## Ga$_{3}$InP$_{2}$As$_{2}$ in No. 25, tin-on-indium substitution (SnIn) (next to 2 As and 2 P), on 1 of 4 sublattice sites
DFT-r2SCAN results
lattice constant a: 4.024 Å
lattice constant b: 8.033 Å
lattice constant c: 11.37 Å
mean distance from the doped site to its 4 nearest neighbours: 2.603 Å
change in volume per atom: 0.892 %

## CrPO$_{4}$F in No. 15
DFT-r2SCAN results
lattice constant a: 6.622 Å
lattice constant b: 7.758 Å
lattice constant c: 7.124 Å

## SnBiSe in P3m1
r²SCAN+rVV10 results
lattice constant a: 4.313 Å
lattice constant c: 11.23 Å

## Co$_{2}$CaSb$_{2}$ in No. 139
DFT-r2SCAN results
lattice constant a: 4.303 Å
lattice constant c: 10.81 Å
density: 6.662 g/cm³
mean distance to the nearest neighbour: 2.656 Å
shortest distance between two atoms: 2.474 Å

## Al$_{9}$CoMoNb in No. 149
DFT-PBEsol results
lattice constant a: 4.889 Å
lattice constant c: 8.682 Å

## BiRhS in No. 198, antimony-on-bismuth substitution (SbBi), on 1 of 8 sublattice sites
DFT-r2SCAN results
lattice constant a: 6.171 Å
mean distance from the doped site to its 4 nearest neighbours: 2.597 Å
change in volume per atom: -0.659 %

## γ-Y2Si2O7 in P21/c
DFT-r2SCAN results
lattice constant a: 4.701 Å
lattice constant b: 10.85 Å
lattice constant c: 5.594 Å

## Cu$_{3}$PSe$_{4}$ in No. 215, arsenic-on-selenium substitution (AsSe), on 1 of 16 sublattice sites
DFT-r2SCAN results
lattice constant a: 5.470 Å
mean distance from the doped site to its 4 nearest neighbours: 2.324 Å
change in volume per atom: -0.208 %

## Ni$_{7}$Sc$_{3}$B$_{2}$ in No. 12, silver-on-nickel substitution (AgNi) (site 3 of 3), on 1 of 21 sublattice sites
DFT-PBEsol results
lattice constant a: 8.476 Å
lattice constant b: 4.900 Å
lattice constant c: 7.480 Å
mean distance from the doped site to its 2 nearest neighbours: 2.233 Å
change in volume per atom: 1.971 %

## CuIr$_{2}$Ti in No. 123
DFT-r2SCAN results
lattice constant a: 3.915 Å
lattice constant c: 3.573 Å

## Ga$_{4}$TeS$_{3}$ in No. 8, phosphorus-on-sulfur substitution (PS) (site 1 of 3), on 1 of 12 sublattice sites
r²SCAN+D3(BJ) results
lattice constant a: 15.92 Å
lattice constant b: 3.744 Å
lattice constant c: 6.440 Å
mean distance from the doped site to its 3 nearest neighbours: 2.336 Å
change in volume per atom: -1.158 %

## OsCs$_{2}$O$_{2}$Cl$_{4}$ in No. 139
DFT-HSE06 results
lattice constant a: 7.384 Å
lattice constant c: 10.10 Å
density: 3.799 g/cm³
mean distance to the nearest neighbour: 2.447 Å
shortest distance between two atoms: 1.721 Å